First-principles data

[DFT-PBE] Sn3HfO8 [No. 10]: ⟨d⟩ from the Hf site to its 6 NNs = 2.092 angstrom
[DFT-PBEsol] K2NiF4-type Sr2HfO4 (remark: doubtful): ⟨d⟩ from the Hf site to its 6 NNs = 2.051 angstrom